Simulation summary

Formula & Space group & Case & Method & Remark & Result \\
\hline
K$_{8}$NaLi$_{3}$P$_{4}$ & #44 & - & GGA-PBEsol & - & hole mass (harmonic mean over directions) 0.894 m_e \\
BaScO6I & P312 & - & SevenNet-0 (machine-learned potential) & without LO-TO splitting & top optical phonon 627 cm-1 \\
ZrTi3S8 & R-3m & - & rVV10 & without LO-TO splitting & top optical phonon 341 cm-1 \\
Te$_{3}$As$_{4}$ & #166 & +3% [0001] uniaxial strain & BEEF-vdW & doubtful: the k-mesh, or the interpolation on it, may be too coarse & density of states within about 0.4 eV of the Fermi level 0.199 states/eV per atom \\
scheelite SrWO4 & I41/a & +1.5% shear strain between [001] and [100] & vdW-DF & - & energy relative to the unstrained cell 0.347 meV/atom; shear stress 0.477 GPa \\
Mg$_{4}$Rh$_{2}$NiAu & #166 & - & SevenNet-0 (machine-learned potential) & - & energy of formation -0.48 eV/atom \\
C$_{12}$H$_{8}$Br$_{2}$CuN$_{4}$ & #2 & - & rVV10 & - & energy of formation -0.06 eV/atom \\
C$_{2}$N$_{2}$Se$_{3}$ & #62 & in the C$_{2}$N$_{2}$S$_{3}$ lattice & PBE0 & - & calculated band gap 3.48 eV \\